Simulation summary

- lanthanum oxybromide (LaOBr) (P4/nmm, tetragonal), P = 1.5 GPa: optB88-vdW (remark: without LO-TO splitting) highest zone-center phonon 441 cm⁻¹
- Hf3ZrC4 (Pmmm, orthorhombic): DFT-PBEsol (remark: without LO-TO splitting) highest zone-center phonon 661 cm⁻¹
- Al2B (P-3m1): HISS (remark: without LO-TO splitting) highest zone-center phonon 1109 cm⁻¹
- layered hexagonal MgMoN2, (11-20) in-plane biaxial strain of +2.4%, no out-of-plane cell relaxation: DFT-r2SCAN (remark: without LO-TO splitting) highest zone-center phonon 749 cm⁻¹
- Y2FeZnC (P4/mmm, tetragonal), uniaxially strained by +3.6% along [110], zero transverse strain: HSE12s (remark: without LO-TO splitting) highest zone-center phonon 704 cm⁻¹
- CaRhNiSi2 (I-4m2, tetragonal): HISS (remark: without LO-TO splitting) highest zone-center phonon 386 cm⁻¹
- Ni3In (I4/mmm, tetragonal): PET-OMat-S (machine-learned potential) (remark: without LO-TO splitting) highest zone-center phonon 251 cm⁻¹
- Y3As2Bi (P-3m1, trigonal): PET-OMat-S (machine-learned potential) (remark: without LO-TO splitting) highest zone-center phonon 186 cm⁻¹
- ScAlN2 (R3m, rhombohedral), P = 6 GPa: DFT-PBEsol (remark: without LO-TO splitting) highest zone-center phonon 718 cm⁻¹
- RbK2ScCl6 (R-3, rhombohedral), +1% uniaxial strain parallel to [11-20]: DFT-PBEsol (remark: without LO-TO splitting) highest zone-center phonon 282 cm⁻¹
- SrMg2P2 (P-3m1, trigonal): DFT-r2SCAN (remark: without LO-TO splitting) highest zone-center phonon 313 cm⁻¹
- BaCaAlAu2 (I-4m2, tetragonal): PET-OMAD-S (machine-learned potential) (remark: without LO-TO splitting) highest zone-center phonon 237 cm⁻¹